{"compound": "superlattice of alternating (110) layers of rock-salt SrO and BaO", "system": "2 and 2 cation planes in turn, stress-free", "method": "HSE06 on r2SCAN+rVV10 geometries", "remark": "not checked against measurements", "energy relative to 0.5 rock-salt SrO + 0.5 rock-salt BaO [meV per formula unit]": 44.4}